Simulation summary

A H–F defect pair (H(i)–F(i)) in monoclinic HfO2 (charge -1, spin 1/2, about C1 symmetry, nucleus: Hf with 7 O at 2.08 to 2.27 Å and 1 H at 2.42 Å, with the most spin) was studied in HSE06 hybrid DFT (remark: hardly checked against measurements for such a metal; this charge is never the stable one; the orbital term is left out, and may be large; the isotropic part lacks core polarization), where its principal ¹⁷⁷Hf hyperfine value (smallest in size) equals -7.59 MHz, its principal ¹⁷⁷Hf hyperfine value (middle in size) equals -21.8 MHz and its principal ¹⁷⁷Hf hyperfine value (largest in size) equals -31.3 MHz.